Computed values

amorphous In-Ga mixed oxide with a molar In-to-Ga ratio of 1:2, O atom (bonded to 1 In and 2 Ga; to 1 In and 3 Ga without the defect; 3.33 Å from the defect) at an O vacancy holding one H (charge -1; as H on metal; the missing O was bonded to 2 In and 1 Ga; nearest metals In at 1.6 Å, Ga at 1.8 Å, In at 2.5 Å, Ga at 3.1 Å and Ga at 3.3 Å)
functional: HSE06 on r²SCAN geometries
remark: such values missed their lab check; a learned potential made the glass; metals trap two of the electrons, and in HSE06 such forms are almost never as stable as charge +1
quadrupole coupling C_Q of ¹⁷O: 3.55 MHz

alpha-Al2O3, nitrogen–germanium complex (NO–GeAl), charge +1, spin 1/2, about C1 symmetry, nucleus: Ge with 1 N at 1.85 Å and 5 O at 1.85 to 1.99 Å, part of the defect, 1.85 Å from the atom with the most spin
functional: DD-PBE0 on HSE06 geometries
quadrupole coupling eQVzz/h of ⁷³Ge: 35.2 MHz
net spin on the atom (in its Voronoi cell): -0.003 electrons

gas-phase ligand exchange between TiH3F and SiH4 to form TiH4 and SiH3F
functional: PW6B95-D3(BJ)//ωB97X-D3(BJ)
remark: not checked against measurements; the saddle lies below the separated products
activation enthalpy at 298 K (from separated reactants, singlet path): 89.4 kJ/mol

Al1 Sc1 (#221), vacancy-assisted germanium migration, occupying the Al lattice site, associated with a missing Al atom
functional: r2SCAN
remark: not checked against measurements
solute-vacancy binding energy (positive if they attract): 0.35 eV

bare CoSi2(111), ending in a Si-Co-Si trilayer, recoil ejection of Si from the surface, kick along the outward normal to the Si atom, which has 3 Si-Si and 3 Si-Co bonds to the surface and is outermost, 1.10 nm² cell at 0 K
functional: r²SCAN molecular dynamics
remark: not checked against measurements; from the kinematics of one elastic head-on hit from behind, so not a sputtering threshold
minimum He ion energy to give the threshold recoil: 15.6 eV
minimum Ne ion energy to give the threshold recoil: 6.98 eV
minimum Ar ion energy to give the threshold recoil: 7.01 eV
minimum Kr ion energy to give the threshold recoil: 9.04 eV
minimum Xe ion energy to give the threshold recoil: 11.7 eV
minimum electron energy to give the threshold recoil: 80.6 keV

AlI3 adsorbed on Al/Ir-terminated IrAl(110) precovered with 2.9 PF3 per nm², 1.02 nm² cell
functional: rev-vdW-DF2
remark: an adsorbed state may be short-lived
shortest bond from adsorbate Al to surface Ir: 2.40 Å
shortest bond from adsorbate I to surface Ir: 2.79 Å
shortest bond from adsorbate I to surface Al: 3.18 Å
longest Al-I bond length within the adsorbate: 2.84 Å

Hf1 O2 (#29), scandium–nitrogen complex (ScHf–NO), charge +3, spin 1/2, on the O site with 3 Hf at a mean 2.10 Å, about C1 symmetry, nucleus: O with 4 Hf at 2.11 to 2.34 Å, 3.61 Å from the atom with the most spin
functional: HSE06
remark: the electron may be partly the host's own
principal ¹⁷O hyperfine value (smallest in size): -1.61 MHz
principal ¹⁷O hyperfine value (middle in size): -1.65 MHz
principal ¹⁷O hyperfine value (largest in size): -6.39 MHz
core-polarization part of the isotropic ¹⁷O hyperfine coupling: 1.15 MHz

product complex of the gas-phase ligand exchange AlHCl2 + AlH3 → AlH2Cl + AlH2Cl, S = 0
functional: ωB97X-D3(BJ)
Al-Cl distance (bond that the reaction breaks): 3.91 Å
Al-Cl Mayer bond order (bond that the reaction breaks): 0.02
Al-H distance (bond that the reaction breaks): 1.73 Å
Al-H Mayer bond order (bond that the reaction breaks): 0.47
Al-H distance (bond that the reaction forms): 1.73 Å
Al-H Mayer bond order (bond that the reaction forms): 0.47

ZB InP, oxygen–oxygen complex (OP–OP), charge state 0, C_2v symmetry
functional: RPBE at r²SCAN's lattice
mean distance from O to 3 In neighbours (for the other of the defect's two O, 64-site cell, one k-point): 2.253 Å
mean distance from O to 3 In neighbours (for one of the defect's two O, 64-site cell, one k-point): 2.236 Å

Al1 Os1 (#221), vacancy-assisted iron migration, occupying the Al lattice site, associated with a missing Al atom
functional: PBEsol on r²SCAN geometries
remark: not checked against measurements; activation energies built on it missed their lab check
migration barrier (in all three dimensions): 4.28 eV
top of the highest hop in which the guest moves (above the lowest guest-vacancy pair): 4.83 eV

β-Ga2O3, vacancy–calcium complex (VO–CaGa), CN(O site) = 3 Ga at 1.91 Å on average, CN(Ga site) = 6 O at 2.00 Å on average, total moment 1 μ_B in the +2 charge state and 0 μ_B in the +1 charge state, using the metastable structure of the +2 charge state
functional: DD-r²SCAN
transition level above valence band (+2/+1): 1.02 eV
transition level below conduction band (+2/+1): 4.52 eV

clean (10-10) surface of AlN, N atom (bonded to N and O) of intact adsorbed N2O, at a coverage of 1.08/nm²
functional: HSE06 ΔSCF on r²SCAN+rVV10 geometries
remark: not checked against measurements; less sure, as electrons probably drifted into a level that the hole pulls down
core-level N 1s binding-energy shift (relative to N bonded to N and O in gaseous N2O): -7.13 eV